With PBEsol, we obtain for TaWNb2Si4Sb4 (I4mm) (remark: without LO-TO splitting) a highest phonon wavenumber at q = 0 (without LO–TO splitting) of 405 cm^-1. With PBEsol, we obtain for MgSnBr6 (#148) a theoretical Eg of 1.15 eV. With PET-OMAD-S (machine-learned potential), we obtain for Ta2V3W (#166) (+1% (11-20) biaxial strain) a ΔE vs. the undeformed cell of 2.415 meV per atom and an average in-plane normal stress (+ tensile, − compressive) of 2.504 GPa. With r2SCAN, we obtain for Cs2BaO2 (#2) a heat of formation of -1.74 eV per atom. Calculations on La2CoN3 (#71) with PBEsol yield a heat of formation of -0.99 eV per atom. With r2SCAN-L, we obtain for TiRh2Ga (#225) a V/N of 14.2 Å3/atom. With HSE06, we obtain for LaPtSn2Si (I4mm) a lowest optical-branch frequency at the BZ center (negative for an imaginary mode) of 69.50 cm^-1. Calculations on Ag5Zn3 (P2/m) with HSE03 yield a V/N of 16.6 Å3/atom.